cubic zinc-blende Ga0.75Sc0.25N with 4.17% of the cations substituted by Lu, 0 GPa, Ga34Sc12Lu2N48 quasirandom supercell, single configuration by DFT-PBEsol (remark: not checked against measurements) -> unit-cell parameter a 4.610 Å
reaction between RhCl(PF3)2 and SiCl3 adsorbates giving surface-bound Rh(PF3)2 and SiCl4 on the Si-terminated (011) face of MnP-structured RhSi (axes chosen so that b < a < c) by rev-vdW-DF2 (remark: this method puts whole depositions too far uphill) -> ΔE of reaction with adsorbates at infinite separation 0.80 eV
isolated system of one neutral cadmium atom and one neutral iridium atom, lowest-energy state found, with respect to the isolated atoms by scalar-relativistic r2SCAN (remark: not checked against measurements; lacks spin-orbit coupling, which matters here) -> V(r = 1.1 Å) 180.8 eV, V(r = 1.2 Å) 117.0 eV, V(r = 1.3 Å) 75.90 eV, V(r = 1.4 Å) 49.23 eV, V(r = 1.5 Å) 31.90 eV, V(r = 1.6 Å) 20.57 eV
third transition state in the aqueous cleavage of the Si-Si bond of Si(OH)3-SiH3 (a cluster model of silicon) by HF2⁻ with NH4⁺, 3 further explicit waters, etchant at 1 mol/L, its parts already together, associative path; at this point: Si-F forms and H transfer by B3LYP-D4/C-PCM -> Si–Si_LG distance (LG: leaving group) 5.711 Å, magnitude of the unstable-mode frequency 197 cm-1, r(Si–F, forming) 2.263 Å, angle between the forming bond and the leaving-group bond 56 deg
gaseous Rh(acac), name: (acetylacetonato)rhodium by PBE0-D3(BJ)//ωB97X-D3(BJ) (remark: a ground state's spin is unsure) -> E(triplet) − E(singlet) 0.03 eV
amorphous In-Ga oxide (In:Ga = 3:1), O atom (neighbours In at 2.02 Å (which has 4 O), In at 2.06 Å (6 O), In at 2.22 Å (6 O); 3.05 Å from the defect) at an O vacancy holding one H (charge +1; as H on metal; the missing O was bonded to 3 In and 1 Ga; nearest metals Ga at 1.8 Å, In at 2.3 Å, In at 2.4 Å, In at 2.8 Å and In at 3.7 Å) by r2SCAN ΔSCF (remark: not checked against measurements; a learned potential made the glass; without the cell's charged background, about 0.2 eV higher per unit of positive charge) -> O 1s core-level shift (CLS) from the mean O binding energy in the pristine film 0.33 eV
rhombohedral Li2AgGe (R-3m), geometry optimized at the r²SCAN level by HSE06 + Boltzmann transport with a constant mean free path (remark: the same calculation in r2SCAN missed its lab check; so anisotropic that a polycrystal's value can lie far from the mean) -> ordinary low-field Hall coefficient RH for B ∥ a at 295 K (negative for electrons) 4.09 ×10⁻¹⁰ m³/C, weak-field ordinary Hall constant at 295 K for a c-axis field (positive if hole-like) 3.96 ×10⁻¹⁰ m³/C, low-field ordinary Hall constant at 295 K, averaged over field directions (positive if hole-like) 4.05 ×10⁻¹⁰ m³/C
amorphous InGaZnO4 of low density (5.24 g/cm³), O atom (bonded to 1 In, 1 Ga and 1 Zn; 2.70 Å from the defect) at an O vacancy holding two H (charge +2; as one H on metal and a hydroxyl; the missing O was bonded to 2 Ga and 2 Zn; nearest metals Ga at 1.8 Å, Ga at 1.9 Å, Zn at 2.6 Å, Zn at 3.4 Å and Zn at 3.6 Å) by DFT-r2SCAN (remark: such values missed their lab check; a learned potential made the glass; includes a lasting rearrangement of the glass) -> ¹⁷O quadrupolar coupling constant C_Q 5.13 MHz, EFG asymmetry parameter η 0.83
hydroxylated (001) surface of monoclinic HfO2, bearing 7.6 bridging OH groups per square nanometre, reaction O-H* + HfCl4 → O-HfCl3* + HCl (first ligand exchange), 1.06 nm² surface cell by r2SCAN+rVV10 (remark: the saddle covers only a later part of the step) -> TS distance between the H and Cl atoms that become bonded 1.45 Å, TS distance between the Hf and O atoms that become bonded 2.04 Å, TS bond length of the O–H bond that is cleaved 1.41 Å, TS bond length of the Hf–Cl bond that is cleaved 3.37 Å, lower bound on ν‡ (imaginary mode, absolute value) 553 cm-1
CHCHC* on N-precovered Rh(111), 4.0 N nm⁻², surface cell area 1.01 nm² by rev-vdW-DF2 (remark: this method missed its lab check on clean surfaces) -> formation energy relative to CH4(g) and H2(g) 3.49 eV, E_ads − E_ads(clean surface), positive if weaker 0.39 eV
surface decomposition of SiHI2* to SiHI* + I* on the Si termination of tetragonal-phase WSi2(112) by harmonic transition-state theory on RPBE//rev-vdW-DF2 (remark: the path may rise further; only an estimate, as no saddle converged) -> log10(k1/s⁻¹), forward step, T = 200 °C 5.6, log10(k1/s⁻¹), forward step, T = 300 °C 6.7, log10(k1/s⁻¹), forward step, T = 400 °C 7.5, log10 of the reverse rate coefficient in s⁻¹ per surface site at 300 °C, for unit coverages of the reacting species 2.5
Nb_Pt point defect in suspended monolayer 1T-PtSe2 by DFT-HSE06 (remark: a charge is only barely stable) -> favoured charge state q for EF in the middle of the gap 0.00 e, highest accessible stable charge state q 1 e, lowest thermodynamically stable charge state -1 e
Ir–Cl bond scission of IrCl* to Ir* + Cl* over Ir(111) by r2SCAN+rVV10//rev-vdW-DF2 (remark: the same calculation in rev-vdW-DF2 missed its lab check) -> activation barrier relative to the adsorbed reactant 1.14 eV
the gas-phase reaction Al(CH3CH(CH3)O)(CH3)2 + SiF(OH)(OSiH3)2 → Al(OSiF(OSiH3)2)(CH3)2 + CH3CH(CH3)OH, second reactant: a molecular model of a silanol beside a fluoride; surface modeled: silica by r2SCAN-D4//ωB97X-D3(BJ) (remark: not checked against measurements; the pair has a much lower bound form, so the molecule may stay on the site instead; the new group bends back onto the metal, which a surface may not allow) -> ΔH_rxn at 298 K -35.1 kJ/mol
wurtzite AlN with 4.17% Sr and 4.17% Hf on the cation sublattice, 0 GPa, Al44Sr2Hf2N48 quasirandom supercell, single configuration by DFT-r2SCAN (remark: the same calculation in r2SCAN+rVV10 missed its lab check) -> in-plane optical dielectric constant (perpendicular to c) 4.43, ε∞,∥ 4.62
gas-phase dissociation Zr(OMe)4(OH2) → Zr(OMe)4 + H2O by PBE0-D3(BJ)//ωB97X-D3(BJ) (remark: not checked against measurements) -> energy required to break the bond at T = 0 K 0.34 eV
non-crystalline SiO2 with 4.1 surface OH groups per square nanometer, reaction Ru(tmm)(CO)3 → Ru(tmm)(CO)2* + CO (Ru(tmm)(CO)3 = tricarbonyl(trimethylenemethane)ruthenium) at a full inhibitor layer of (3-aminopropyl)triethoxysilane (bound by APTES + H* → SiC7H18NO2* + C2H6O; 1.4 per nm²), less one molecule per cell,, 1.45 nm² supercell by rev-vdW-DF2//r2SCAN+rVV10 (remark: not checked against measurements; one patch of a glass that a learned potential made; the slab has a lower form) -> transition-state energy relative to the separated reactants 1.07 eV, barrier height measured from the adsorbed state 1.77 eV, shift of the transition-state energy by the inhibitor, inhibited less uninhibited surface, each at its best site -0.02 eV, energy change of reaction from isolated reactants to adsorbed products 0.83 eV, reaction energy between isolated reactants and isolated products 1.17 eV
α-Ga2O3 (R-3c), H on O's site, charge +1 by DFT-r2SCAN -> on-site force constant of H along the softest direction 2.6 eV/Å², middle eigenvalue of the on-site force-constant matrix of H 3.5 eV/Å², largest eigenvalue of the on-site force-constant matrix of H 5.1 eV/Å²
a 5-layer stack of BN in Ab Bc Ca Bc Cb stacking, sites lettered from the bottom, anions in capitals by r2SCAN+rVV10 -> lattice parameter fixed to that of the isolated monolayer 2.498 Å
CuAu-I ordered InGaAs2, Ti_Ga center, In and Ga in alternate (001) planes (the real alloy is mostly random), charge +1, atom: In with 4 As at 2.62 to 2.67 Å, 4.2 Å from the defect by PBEsol ΔSCF on r2SCAN geometries (remark: such values missed their lab check, which had only other elements; one k-point can split like atoms by about 0.3 eV) -> In 3d core-electron binding energy shift (ΔCEBE) relative to the pristine lattice 0.21 eV
bare Ru(0001), reaction Ru(EtCp)(NC4H4) → C11H12NRu* + H* (by C-H scission; Ru(EtCp)(NC4H4) = (ethylcyclopentadienyl)(pyrrolyl)ruthenium) at a full inhibitor layer of acetylacetone (enol) (bound by Hacac → C5H7O2* + ½ H2; 2.5 per nm²), 1.57 nm² cell by r2SCAN+rVV10 (remark: a spectator ligand has slipped on or left its metal; an unconfirmed saddle; other bonds change too; the inhibitors move aside, over an unknown barrier) -> TS bond length of the reacting C–H pair 1.45 Å, TS bond length of the reacting H–Ru pair 1.68 Å, TS bond length of the reacting C–Ru pair 2.13 Å
hydrogen-terminated Si(001)-2×1 surface, in-plane strain +1.5% (positive = tensile), neutral Ge atom on Si's site, 2.44 nm² surface cell by HSE06-D3(BJ)//r2SCAN+rVV10 (remark: r2SCAN+rVV10 missed its lab check) -> E_seg, 9th → 6th layer (negative if favorable) 0.00 eV
β-Si3N4(0001) with 6.0 NH2/nm² and 6.0 NH/nm², band of the twist of NH2 bonded to two Si (mixed with the Mo-N stretch of N bonded to Mo and Si; one mode per cell) at the reacting site after the step N-H* + MoCl5 → N-MoCl4* + HCl, cell area 1.5 nm² by r2SCAN+rVV10 (remark: such values missed their lab check in r2SCAN+rVV10; the product may have lower forms) -> vibrational frequency in the harmonic approximation 1135 cm-1
non-crystalline In–Ga–Zn oxide with [In]:[Ga]:[Zn] = 5:1:3, Zn atom (bonded to 4 O; 3.53 Å from the defect) at an O vacancy (charge 0; the missing O was bonded to 1 Ga and 2 Zn; nearest metals Ga at 1.6 Å, Zn at 1.7 Å, Zn at 1.8 Å, In at 3.0 Å and Ga at 3.4 Å) by LAK on r2SCAN geometries (remark: such values missed their lab check; a learned potential made the glass) -> ⁶⁷Zn quadrupole coupling C_Q (eQV_zz/h) 41.6 MHz
ZrSiO4 (I41/amd), interstitial H next to interstitial H, in its lowest form at each charge by DD-r2SCAN (remark: the pair may not be bound; not checked against measurements) -> min eig(Pij), elastic dipole tensor, q = -2, EF − E_VBM = 0 (positive for expansion) 4.3 eV, intermediate principal value of the elastic dipole tensor (positive = expansive) for charge state -2, Fermi level at the VBM 11.0 eV, maximum eigenvalue of the elastic dipole tensor Pij for q = -2 and EF = E_VBM (positive = expansive) 15.0 eV
non-crystalline In–Ga–Zn oxide with [In]:[Ga]:[Zn] = 3:1:2, Zn atom (bonded to 5 O; 3.97 Å from the defect) at interstitial H (charge -1; as H on metal; nearest metals In at 1.7 Å, Ga at 1.9 Å, Zn at 2.9 Å, Ga at 3.0 Å and Ga at 3.2 Å) by LAK on r2SCAN geometries (remark: such values missed their lab check; a learned potential made the glass; usually not the lowest form at this charge) -> ⁶⁷Zn quadrupole coupling C_Q (eQV_zz/h) 13.0 MHz
Cu self-diffusion along the Σ9 (111)/(-1-15)[1-10] asymmetric tilt grain boundary in fcc Cu by RPBE (remark: the same calculation in r2SCAN missed its lab check; may depend on the cell's width) -> Cu self-interstitial Em ∥ [11-2] 1.20 eV
cubic silicon (Si) (Fd-3m), (111) cleavage through a layer of interstitial Li, Li coverage 1.95 atoms nm⁻² or 1 per 4 primitive 1×1 cells of the plane, no net cell charge, cut through a 2.36 Å interlayer gap, Li embedded in the bulk before separation by DFT-r2SCAN -> partial charge on lithium from Bader analysis 0.85 e, d_min(Li-Si) 2.427 Å, out-of-plane expansion at the sheet 0.03 Å
Ag_4/TiN(100) (clean surface), before reaction with the surface by DFT-PBEsol (remark: the same calculation in r2SCAN+rVV10 missed its lab check; a larger cell may hold a lower, longer shape) -> energy of the heaped or upright form less the flat-lying form 0.57 eV
gas-phase reaction AlH(CH3)I → AlI + CH4 by ωB97M(2)//PBE0-D3(BJ) (remark: not checked against measurements) -> enthalpy of reaction at 298 K 53.2 kJ/mol
orthorhombic Ru2Si (Pnma), V_Ru center, Ru 4c site with nearest-neighbor Si at 2.45 Å by r2SCAN + dilute-defect thermodynamics (remark: not checked against measurements) -> low-temperature effective formation energy at exact stoichiometry 1.68 eV
P21/c monoclinic phase of HfO2 with Mg dopants at 9.38% of cation sites and charge-neutralizing O vacancies at 4.69% of sites, 0 GPa, Hf29Mg3O61 quasirandom supercell, single configuration by DFT (LDA) (remark: not checked against measurements) -> direction-averaged optical permittivity 4.75